At the PBE+D3 level, tetragonal CaMgF4 (P4/mmm, no. 123) (remark: doubtful: the cell and its end members may not have kept one structure) shows a ΔH_mix relative to CaF2 (Fm-3m) and MgF2 (Fm-3m) of 42.42 meV atom⁻¹.